Simulation summary

Calculations on H out-diffusion at the Mo(111) surface (H coverage 9.7 atoms/nm² (5 per cell), most weakly bound atom moving from its most stable subsurface site (depth ≤ 2.15 Å) to its most stable surface site, the rest staying adsorbed) with rev-vdW-DF2 (remark: not checked against measurements) yield an overall electronic energy barrier (w/o ZPVE) of 0.26 eV, a ΔE_ZPE (transition state minus initial state) of -0.05 eV and a kinetic prefactor (300 °C) of 1.1e+13 s⁻¹.